Simulation summary

Task: estimate the HSE06 result for the (110) surface of Nb2WCrC2 [P4mm] (4.4 Å film).
Answer: theoretical band gap 0.00 eV

Task: estimate the r²SCAN result for PbSn5Se6 [C2/m].
Answer: formation energy -0.45 eV per atom